HSE06 run on AgMn2AsTe4 (space group #121) (remark: not the ground state) finished: maximum spin magnetic moment on a single atom = 4.438 μB
LDA run on Ti5Sb (space group Cmmm), (010) surface, 13.0 Å film (remark: doubtful: it includes the strain energy of another functional's geometry) finished: surface energy γ = 2.49 J/m²
PBEsol run on UOs3B2 (space group #191), neutral uranium-on-osmium antisite (UOs), simulation box of 36 atoms finished: avg. 1NN radial relaxation around the defect (+ outward, − inward) = 0.045 Å, maximum change in position of a host atom = 0.391 Å
r2SCAN+D3(BJ)-ATM run on rubidium iodate (space group #31), phosphorus substitutional on oxygen (PO) (2-fold site), 1 out of 24 finished: substitution energy E_sub = 4.88 eV
PBEsol run on Hf5Ga2N3 (space group #166), neutral hafnium vacancy defect (VHf) (site 3 of 3), 40-atom cell, chemical potentials of the pure elements finished: defect formation enthalpy ΔHf = 2.93 eV
r2SCAN+rVV10 run on theta-manganese mononitride (space group #139), nickel substitutional on manganese (NiMn), 1 out of 16 finished: substitution energy E_sub = 1.75 eV
OFR2 run on Y4Sb3 (space group I-43d), In substituting for Sb, 1 in 12 finished: DOS within ~0.4 eV of EF = 0.887 states/eV per atom
r2SCAN run on WCo2Ni (space group #119) finished: unit-cell parameter a = 3.587 Å, lattice constant c = 7.254 Å, calculated density = 12.82 g/cm³, avg. NN distance rNN = 2.537 Å, shortest interatomic distance = 2.537 Å
HSE12s run on TiGeO4 (space group #12), (100) facet, slab thickness = 4.7 Å finished: ionization potential = 7.60 eV
r2SCAN run on SrCaRhGa (space group #160), (11-20) facet, slab thickness = 6.4 Å finished: work function Φ = 3.04 eV
HSE06 run on Nb2Rh9Zn (space group P4/mmm), neutral Zn-on-Nb antisite, 48-atom cell finished: DOS within ~0.4 eV of EF = 0.548 states/eV per atom
r2SCAN run on Cs2SbOF5 (space group #107), (100) facet, slab thickness = 9.5 Å finished: ionization potential = 6.32 eV
HSE06 run on SrRu2GeP (space group #107), neutral germanium self-interstitial (Ge_i), simulation box of 25 atoms finished: DOS within ~0.4 eV of EF = 0.246 states/eV per atom
r2SCAN+D3(BJ) run on Hf2Sn2S5Se3 (space group P3m1), Al substituting for Sn (next to 3 S and 3 Se), 1 in 6 (remark: doubtful) finished: net μ_spin per cell = 0.132 μB, maximum spin magnetic moment on a single atom = 0.034 μB
rVV10 run on TaMoS3Se (space group #156), bismuth substitutional on selenium (BiSe) (next to 3 Ta), 1 out of 6 finished: substitution energy E_sub = 1.76 eV
r2SCAN run on W6Mo3Cr3C7N5 (space group #1) (remark: doubtful: the cells may be in different spin or electronic states, so their differences needn't come from the stated change) finished: DOS within ~0.4 eV of EF = 0.322 states/eV per atom, enthalpy of mixing ΔH_mix from the P-62m end members W2MoCrN4 and W2MoCrC4 = -37.67 meV/atom
PET-OMAD-S (machine-learned potential) run on KIrSe2 (space group #166) finished: E_form = -0.65 eV atom⁻¹
LDA run on BaZn3Ga4 (space group #123), lead substitutional on gallium (PbGa), 1 out of 16 finished: DOS within ~0.4 eV of EF = 0.367 states/eV per atom
SG4 run on HfZrTa2Te8 (space group P-3m1), I substituting for Te (site 1 of 4), 1 in 24 (remark: doubtful: it includes the strain energy of another functional's geometry) finished: substitution energy E_sub = -0.23 eV
r2SCAN run on ScNiP (space group #62), (100) facet, slab thickness = 12.5 Å finished: surface energy γ = 2.23 J/m²
HSE06 run on InGa2N2As (space group P3m1), Pb substituting for In (site 2 of 2), 1 in 8 (remark: doubtful: it includes the strain energy of another functional's geometry) finished: substitution energy E_sub = 2.52 eV
MACE-MPA-0 (machine-learned potential) run on CuSbTe (space group #62), zinc substitutional on copper (ZnCu), 1 out of 8 finished: substitution energy E_sub = -0.32 eV
HISS run on lanthanum diantimonide (space group #14), (010) facet, slab thickness = 3.6 Å (remark: doubtful: it includes the strain energy of another functional's geometry) finished: surface energy γ = 0.69 J/m²
PBEsol run on half-Heusler HfPtPb (space group F-43m), (110) surface, 4.5 Å film finished: surface energy γ = 1.47 J/m²